First-principles data

When the (1 0 0) surface of orthorhombic intermetallic TaNi<sub>3</sub> (Pmmn) (8.5 Å thick film) is calculated with DFT (PBE), the surface energy σ is 2.23 J/m². When BaCa3F4Cl4 (I4mm) is calculated with WC, the mixing enthalpy with respect to P4/nmm CaFCl and P4/nmm BaFCl is 39.52 meV atom⁻¹. When a N<sub>C</sub> center (site 1 of 2) in trigonal Si<sub>2</sub>CGe (P3m1) (site fraction 1/8) is calculated with GFN1-xTB (tight binding), the electronic density of states near the Fermi level (within about 0.4 eV) is 0.146 states/eV per atom. We ran DFT (PBEsol) on the (1 1 0) surface of orthorhombic MoPAs (Cmc2<sub>1</sub>) (12.4 Å thick film) and found that its vacuum work function is 5.00 eV. We ran PBE+D3(BJ) on an ultrathin sheet of monoclinic WTiMo2Te8 (Pm) (layer count 1) and found that its calculated energy band gap is 0.00 eV. When a two-dimensional (2D) nanosheet of rhombohedral BN (4L) is calculated with rev-vdW-DF2 (remark: doubtful), the E<sub>vac</sub> − E<sub>CBM</sub> is 2.01 eV. In experiments on BN (cubic, F-43m), the electron affinity is -0.3 eV. We ran DFT (PBE) on a neutral Fe-on-Mn antisite in Heusler MnFe2Al (Fm-3m) (32-atom cell) and found that its electronic density of states near the Fermi level (within about 0.4 eV) is 0.887 states/eV per atom, its spin polarization near E<sub>F</sub> is 69.07 %, its net spin magnetisation per cell is 17.13 μB and its highest spin moment of any atom is 2.356 μB. When tetragonal Cs<sub>2</sub>AgInBrCl<sub>5</sub> (I4mm) is calculated with DFT (PBEsol), the Voigt–Reuss–Hill shear modulus is 11.80 GPa, the modulus of elasticity (Hill average) is 31.44 GPa, the frequency of the highest optical mode at Γ in the computed cell is 264.7 cm-1 and the mixing enthalpy with respect to Fm-3m Cs<sub>2</sub>AgInCl<sub>6</sub> and Fm-3m Cs<sub>2</sub>AgInBr<sub>6</sub> is 3.393 meV atom⁻¹. When a slab cut parallel to the (110) plane of indium arsenide (InAs) (around 13 angstroms thick, outermost arsenic swapped out for antimony) is calculated with DFT (PBE), the mean nearest-neighbor separation is 2.681 Å, the thickness d from the bottommost to the topmost atom is 11.97 Å and the nearest-neighbour distance from a substitution site to the rest of the slab is 2.796 Å. When Sn3SiC4 (P3m1) is calculated with DFT-LDA, the electronic density of states near the Fermi level (within about 0.4 eV) is 0.212 states/eV per atom. We ran DFT (PBEsol) on a B<sub>C</sub> center in hexagonal zirconium carbide (ZrC) (P6<sub>3</sub>/mmc) (site fraction 1/16) and found that its electronic density of states near the Fermi level (within about 0.4 eV) is 0.161 states/eV per atom. When the (10-11) surface of trigonal barium cadmium phosphide (BaCd<sub>2</sub>P<sub>2</sub>) (P-3m1) (3.4 Å thick film) is calculated with RPBE, the E<sub>vac</sub> − E<sub>CBM</sub> is 2.53 eV. We ran DFT (PBE) on a two-dimensional (2D) nanosheet of SiSSe and found that its calculated largest spacing between adjacent energy levels near the Fermi level is 0.796 eV and its calculated ε(lowest unoccupied) − ε(highest occupied) is 0.796 eV. When the (11-20) surface of PbSiGe2 (R3m) (4.2 Å film) is calculated with DFT (PBEsol), the E<sub>vac</sub> − E<sub>CBM</sub> is 4.28 eV. We ran MACE-MPA-0 (machine-learned potential) on a neutral B<sub>i</sub> center in tetragonal hafnium gallium antimonide (Hf<sub>2</sub>GaSb<sub>3</sub>) (P-4m2) (24-atom cell, μ<sub>i</sub> = μ<sub>i</sub>(pure element)) and found that its E<sub>f</sub> is 1.19 eV. When the (1 1 1) surface of L12 ZnPt<sub>3</sub> (Pm-3m) (6.8 Å thick film) is calculated with PET-OMat-S (machine-learned potential), the surface energy σ is 1.41 J/m². When an In<sub>Si</sub> center in tetragonal GeSi<sub>2</sub>N<sub>4</sub> (I-42d) (25% In-doped) is calculated with vdW-DF-cx, the net spin magnetisation per cell is 0.999 μB and the highest spin moment of any atom is 0.197 μB. We ran DFT-LDA on the (1 0 0) surface of orthorhombic cobalt boride (Co<sub>3</sub>B) (Pnma) (7.6 Å thick film) and found that its vacuum work function is 4.88 eV. We ran DFT (PBEsol) on Fe substituting for Ga (site 1 of 3) in Ga3AlN4 (Cm) (1 in 12) and found that its a-axis length is 11.66 Å, its b lattice parameter is 3.166 Å, its cell length c is 5.480 Å, its mean dopant-site bond length (CN = 4) is 1.952 Å and its change in cell volume per atom is 0.104 %. We ran HSE06 hybrid DFT on the (111) surface of Cu2O (Pn-3m) (10.0 Å film) and found that its E<sub>vac</sub> − E<sub>CBM</sub> is 3.88 eV. Measurements on Cu2O (cuprite, Pn-3m) find an electron affinity of 3.1 eV (300 K, approximate value). When a neutral V<sub>Ti</sub> center in orthorhombic scandium titanium nitride (ScTiN<sub>2</sub>) (Pmmn) (32-atom cell, μ<sub>i</sub> = μ<sub>i</sub>(pure element)) is calculated with SCAN (remark: doubtful: it includes the strain energy of another functional's geometry), the E<sub>f</sub> is 4.32 eV. When a Pt<sub>Cu</sub> center (site 3 of 4) in trigonal intermetallic Ag<sub>3</sub>Cu<sub>4</sub>Al<sub>3</sub> (P3m1) (25% Pt-doped) is calculated with DFT (PBEsol), the electronic density of states near the Fermi level (within about 0.4 eV) is 0.304 states/eV per atom. When the (1 0 0) surface of monoclinic AlNbO<sub>4</sub> (17.5 Å thick film) is calculated with DFT (PBE), the ionization potential is 7.59 eV. When the (11-20) surface of hexagonal zirconium titanium nitride (ZrTiN<sub>2</sub>) (P-6m2) (7.6 Å thick film) is calculated with PET-OMat-S (machine-learned potential), the surface energy σ is 2.08 J/m². When a slab cut parallel to the (0001) plane of Ni (film thickness ~12 Å) is calculated with r2SCAN meta-GGA, the vacuum work function is 4.92 eV. We ran DFT (PBEsol) on a neutral Ni<sub>Co</sub> center in rhombohedral intermetallic CoNi (R-3m) (Co-rich environment, 32 atoms per supercell) and found that its E<sub>f</sub> is -0.07 eV. We ran HSE06+D3(BJ) on tetragonal magnesium zinc oxide (MgZnO<sub>2</sub>) (P4/mmm) and found that its calculated largest spacing between adjacent energy levels near the Fermi level is 3.450 eV and its calculated ε(lowest unoccupied) − ε(highest occupied) is 3.450 eV. In the lab, Mg0.5Zn0.5O (alloy) shows a band gap of 4.5 eV (film). When a neutral V<sub>Hf</sub> center in MoSi2-type Hf<sub>2</sub>Cu (biaxial ε<sub>∥</sub> = -1% on (001), 27 atoms/cell) is calculated with DFT (PBEsol), the electronic density of states near the Fermi level (within about 0.4 eV) is 0.700 states/eV per atom. We ran optB88-vdW on the (0 1 0) surface of monoclinic gallium aluminum phosphide (GaAl<sub>2</sub>P<sub>3</sub>) (Cc) (17.5 Å thick film) (remark: doubtful: it includes the strain energy of another functional's geometry) and found that its surface energy σ is 1.05 J/m². When SnSi4C5 (P3m1) is calculated with PET-OMat-S (machine-learned potential), the bulk elastic modulus is 179 GPa. We ran DFT (PBEsol) on orthorhombic FeTeS (Pmn2<sub>1</sub>) (remark: doubtful) and found that its CBM effective mass is 1.35 mₑ. We ran DFT (PBE) on the (101) surface of KFe2As2 (I4/mmm) (7.2 Å film) and found that its mean nearest-neighbor separation is 2.520 Å, its separation of the film's two opposite outermost atomic planes is 6.272 Å and its minimum distance between any two atoms is 2.294 Å.